Simulation summary

HSE06 hybrid DFT run on LiBeBO3 [P-6] finished: calculated electronic band gap = 6.12 eV